Hf2Ti3NbN6 (P-3m1) by PET-MAD-S 1.6 (machine-learned potential) -> ΔH_f -1.82 eV atom⁻¹
NaIrSe2 (P-3m1) by GGA-PBEsol (remark: doubtful) -> static k value 14.6
Pt3Au (P-6m2) by PBEsol+SOC -> electronic DOS in a window of about ±0.2 eV centered on the Fermi energy 1.225 states/eV per atom
BaSnSeTe (Pmm2) by LDA (remark: doubtful: it includes the strain energy of another functional's geometry) -> ΔH_f -1.09 eV atom⁻¹
Pd2Si (I4/mmm) by vdW-DF2 -> B_0 110 GPa
Ba4S3O (C2/m) by PET-MAD-S 1.6 (machine-learned potential) -> B_0 45 GPa
V3Zn6Al2Ga (C2/m) by r2SCAN+D3(BJ) -> electronic DOS in a window of about ±0.4 eV centered on the Fermi energy 0.324 states/eV per atom
HgBe4Se2Te3 (R3m) by SevenNet-0 (machine-learned potential) -> C44 8.91 GPa, Poisson's ratio ν_H in the Hill approximation 0.400, longitudinal wave speed c_L in a polycrystal 3.605 km/s, transverse wave speed c_T in a polycrystalline solid 1.473 km/s, Debye temperature Θ_D from the average sound velocity 175.3 K
CuAl4Si (R-3m) by GGA-PBEsol -> volume per atom 16.8 Å³ per atom
Au3Ag4 (Immm), +2.4% uniaxial strain along [010] by GGA-PBEsol -> volume per atom 16.8 Å³ per atom
Cs2TlVSe4 (I-42m), -1.5% uniaxial strain along [110] by HSE06 -> calculated lowest direct bandgap 2.579 eV
L11 CuNi (R-3m) by GGA-PBEsol (remark: doubtful) -> net magnetization 0.09 μ_B/atom